DFT results

Crystal; Case; Theory; Remark; E_TS relative to the gas-phase reactant [eV]
HCOOH* → CHOH* + O* on Mo(110) precovered with 4.5 N(CH3)2/nm²; in-plane cell area 1.12 nm²; optB88-vdW//rev-vdW-DF2; "the same calculation in rev-vdW-DF2 missed its lab check on clean surfaces' barriers; the layer rearranges into a higher form than its reference, and a lower one may exist; any barrier to entering the layer is left out"; -0.76
reaction HCOOH* → CHOH* + O* on Ru(0001) precovered with 1.3 DMPD per nm²; 1.59 nm² cell, dmpd: 2,4-dimethylpentadienyl; r2SCAN+rVV10//rev-vdW-DF2; "the same calculation in rev-vdW-DF2 missed its lab check on clean surfaces' barriers; any barrier to entering the layer is left out"; -0.29